Simulation summary

According to DFT (r2SCAN), a Zn atom (bonded to 4 O; 3.66 Å from the defect) at interstitial H (charge -1; as a hydroxyl; nearest metals Zn at 2.1 Å, Ga at 2.4 Å, In at 2.5 Å, Zn at 2.6 Å and Zn at 2.7 Å) in InGaZnO₄ (amorphous) (remark: such values missed their lab check; a learned potential made the glass; metals trap two of the electrons, and in HSE06 such forms are almost never as stable as charge +1; includes a lasting rearrangement of the glass; the sign means little, as η is near 1) has a ⁶⁷Zn quadrupolar coupling constant C_Q of -17.5 MHz and an electric field gradient asymmetry parameter of 0.94.